* initially clean α-Al2O3(1-102) surface after adsorption of 0.8 HF molecules per nm², in-plane supercell area: 1.22 nm2: r2SCAN+rVV10 (remark: from a provisional projection) mean ICOHP for F-Al pairs where the added F binds to 1 Al -6.89 eV, ICOBI bond index of the F–Al bonds, averaged over added F with Al coordination number 1 0.52